When trigonal Ge4PbC3 (space group #156) is calculated with PBEsol, the electronic DOS in a window of about ±0.2 eV centered on the Fermi energy is 0.222 states/eV per atom, the GH is 47.14 GPa, the polycrystalline Young's modulus (Hill) is 122.1 GPa, the elastic constant C11 is 156.5 GPa, the elastic constant C12 is 89.72 GPa and the elastic constant C13 is 38.94 GPa.
We ran HSE06 on In2AlNSb2 (space group I-4m2) and found that its electronic DOS in a window of about ±0.2 eV centered on the Fermi energy is 0.087 states/eV per atom.
When TaNb3AsBi3 (space group Pmm2) (-1.2% uniaxial strain along [010]) is calculated with optPBE-vdW, the electronic DOS in a window of about ±0.2 eV centered on the Fermi energy is 0.309 states/eV per atom, the E_strain is 0.952 meV per atom and the uniaxial stress (+ tensile, − compressive) is -1.097 GPa.
When hexagonal BaNiGa (space group #187) is calculated with LDA, the electronic DOS in a window of about ±0.2 eV centered on the Fermi energy is 0.930 states/eV per atom and the mean Fermi velocity ⟨vF⟩ is 3.623 10⁵ m/s.